Computed values

Within r2SCAN meta-GGA, orthorhombic potassium nickel phosphide K₂NiP₂ [Cmcm] is found to have a mass density of 2.71 g/cm3, an energy relative to competing phases of -35 meV/atom and a cohesive energy E_c of 3.21 eV/atom.